Computed values

According to r²SCAN+rVV10, AlEt3 adsorbed on Si0.5Ge0.5(100)-(2×1), with one H on each dimer atom (molecularly adsorbed at 0.82 per nm²) (remark: not checked against measurements; one random arrangement of the alloy; counts from the monomer, though the vapour can be largely dimers; at best metastable, as a reacted form is lower in r2SCAN+rVV10) has an energy of adsorption, negative when adsorption is favorable of -0.73 eV.
According to DFT-PBEsol, the band of the antisymmetric C-H stretch of CH3 bonded to Si (6 modes per cell) at the reacting site after the step O-H* + SiMe3(NMe2) → O-SiMe3* + HNMe2 on hydroxylated (-111) face of monoclinic-phase HfO2 with singly coordinated OH at 2.3 nm⁻² and bridging OH at 2.3 nm⁻² (A_cell = 1.3 nm²) (remark: not checked against measurements; the product may have lower forms; rough, from few k-points) has a sum of the two in-plane components of the infrared intensity per cell of 25 km/mol.